Simulation summary

ωB97M-V//r²SCAN+rVV10 predicts that the reaction Mo(NtBu)2(NMe2)* + H2 → MoH(NtBu)2* + HNMe2 on amorphous Si3N4 with 4.3 NH2 and 4.3 NH per nm², carrying the product of N-H* + Mo(NtBu)2(NMe2)2 → N-Mo(NtBu)2(NMe2)* + HNMe2 (supercell area of 2.33 nm²) (remark: not checked against measurements; its edge-sharing tetrahedra may be unusually reactive; one patch of a glass that a learned potential made; the reference surface relaxed to a lower form; the slab has a lower form) has a ΔETS (vs. separated reactants) of 1.38 eV, a reaction energy from the separated reactants to the adsorbed products of -0.05 eV, a ΔE_rxn (separated reactants → separated products) of 0.57 eV and a byproduct desorption energy, E_des of 0.62 eV.